Computed values

hybrid DFT (HSE06) gives the (11-20) surface of KSn2AsBr2 (P-6m2) (6.3 Å film) an electron affinity of 4.03 eV.